{"compound": "La2PdAu3Ga4", "space_group": "P-4m2, No. 115", "method": "r2SCAN meta-GGA", "reflectance at 450 nm [%]": 46, "reflectance at 550 nm [%]": 59, "reflectance at 633 nm [%]": 59, "reflectance at 650 nm [%]": 60}
{"compound": "YHfN2", "space_group": "R-3m", "method": "r2SCAN meta-GGA", "reflectance at 450 nm [%]": 2, "reflectance at 550 nm [%]": 74, "reflectance at 633 nm [%]": 87, "reflectance at 650 nm [%]": 88}
{"compound": "L21 Co2CrAl", "method": "r2SCAN meta-GGA", "reflectance at 450 nm [%]": 62, "reflectance at 550 nm [%]": 54, "reflectance at 633 nm [%]": 48, "reflectance at 650 nm [%]": 48}
{"compound": "ScTiCoRu", "space_group": "P4mm, No. 99", "method": "r2SCAN meta-GGA", "reflectance at 450 nm [%]": 52, "reflectance at 550 nm [%]": 51, "reflectance at 633 nm [%]": 51, "reflectance at 650 nm [%]": 50}